Formula	Space group	Theory	Remark	Result
tetragonal ordered Hf0.5Zr0.5GeO4	No. 82	PBEsol	-	average volume per atom 10 Å³ per atom
hexagonal HfMoN2	No. 187	vdW-DF-cx	-	incompressibility 307 GPa
cubic TaWCo6	No. 225	MACE-MPA-0 (machine-learned potential)	-	average volume per atom 12 Å³ per atom
rhombohedral BiIn2SbTe6	No. 160	PBE+D4	doubtful: it includes the strain energy of another functional's geometry	formation energy per atom -0.2 eV atom⁻¹